Simulation summary

With r2SCAN on r2SCAN+rVV10 geometries, we obtain for an F atom (bonded to Si, and to Hf of the surface; one of 3 alike) of intact adsorbed SiF4 on non-crystalline HfO₂ carrying 6.7 fluorine atoms per nm² of surface (coverage 0.84 per nm²) (remark: one small patch, and a learned potential made the glass; the surface is metastable, as it has a lower form; a bond of the surface opens) a Bader charge of F (ground state) of -0.81 e, a Bader charge of F (with the core hole, counting its charge) of -0.03 e, an adsorbate's gain of Bader electrons with the core hole (which overstates the charge transfer) of 0.19 and a range of the initial-state F 1s shifts over the like atoms (highest less lowest) of 0.31 eV.

With DFT-r2SCAN, we obtain for F substituting for C neighboring a vacant Si site in 4H-SiC [P6₃mc] (4H polytype, charge -3, on the Si site with 4 C at 1.88 to 1.89 Å and the C site with 4 Si at 1.88 to 1.90 Å, atom: F with 1 Si at 1.62 Å, part of the defect) a Bader charge of F (ground state) of -0.91 e.